[r2SCAN+rVV10] bare monoclinic HfO2(-111), surface Hf atom (bonded to 6 O, and to S of the adsorbate; 1.1 Å below the adsorbate-free surface's top heavy atom) beside intact adsorbed EtSH, coverage 0.76 per nm² (remark: at best metastable, as a reacted form is lower): smallest bonded Hf–O distance = 2.08 Å, max. Hf-O bond distance = 2.28 Å, bond length between surface Hf and adsorbate S = 2.78 Å